| crystal | functional | remark | result |
|---|---|---|---|
| B diffusion in Mo (bulk) | r2SCAN | this method missed its lab check | activation energy including any defect formation 1.28 eV |
| fluorine diffusion along the (10-12)[1-210] symmetric tilt grain boundary in hexagonal close-packed ruthenium | r2SCAN | this method missed its lab check | activation energy including any defect formation (along [1-210]) 1.01 eV; activation energy including any defect formation (along [10-1-1]) 3.05 eV; activation energy in the easiest direction minus the bulk's -0.92 eV; activation energy in the easiest direction minus the bulk's, plus the segregation energy -2.06 eV |
| O diffusion in Rh (bulk) | RPBE | the same calculation in r2SCAN missed its lab check | activation energy including any defect formation 1.33 eV |
| diffusion of Ru along the boundary of a Σ7 (321)[-111] symmetric tilt bicrystal of fcc Ir | RPBE | the same calculation in r2SCAN missed its lab check | activation energy including any defect formation (along [-111]) 2.70 eV; activation energy including any defect formation (along [1-45]) 2.73 eV |